{"compound": "Zn(OH)(H2O)2-SH + H2O2 intermediate of aqueous Zn-S bond oxidation (cluster model of ZnS)", "system": "3 further explicit waters, etchant at 1 mol/L, multistep oxidation; at this point: with the bond whole and a new group other than water on the metal", "method": "B3LYP-D4/C-PCM", "Zn–S distance to the leaving group [Å]": 2.276}